[hybrid DFT (HSE06)] monoclinic hafnium oxide in P2_1/c, O-site As, at the O site with 3 Hf neighbors (average distance 2.08 Å), spin moment 0 μB in the +1 charge state and 1 μB in the 0 charge state (remark: it has rearranged away from the named sites; one charge is never the lowest (negative U); such values missed their lab check): ΔE_rel at q = +1, initial geometry q = 0 = 1.70 eV, dimensionless Huang–Rhys coupling constant S for the defect relaxing in charge state +1 from its charge 0 geometry = 49, effective phonon energy ħΩ in charge state +1, along the +1/0 configuration coordinate = 31 meV, ΔE_rel at q = 0, initial geometry q = +1 = 1.75 eV, dimensionless Huang–Rhys coupling constant S for the defect relaxing in charge state 0 from its charge +1 geometry = 73, effective phonon energy ħΩ in charge state 0, along the +1/0 configuration coordinate = 21 meV